Calculated properties

gadolinium sesquioxide in P-4m2, tetragonal by r2SCAN -> highest spin magnetic moment among all atomic sites 6.745 Bohr magnetons
Ta4FeP in P4/mcc, tetragonal, +2.4% biaxial strain in the (001) plane by r2SCAN -> a-axis lattice constant 6.222 Å, c-axis lattice parameter 4.977 Å, mass density 13.97 g/cm³, ⟨dNN⟩ 2.552 Å, d_min(Ta–first shell) 2.584 Å, longest Ta–neighbour distance in the first coordination sphere 3.386 Å; vs expt.: unstrained Ta4FeP (Nb4CoSi type, P4/mcc): a = 6.101, c = 5.006 Å (X-ray diffraction), density 14.45 g/cm³ (X-ray density, X-ray diffraction)
Hf3Zr2C4N in R3m by HSE06 (remark: doubtful: it includes the strain energy of another functional's geometry) -> heat of formation -1.24 eV atom⁻¹
tin(II) oxide in Pmn21, orthorhombic by HSE06+D3(BJ) (remark: doubtful) -> hole eff. mass (directional harmonic avg.) 0.677 m₀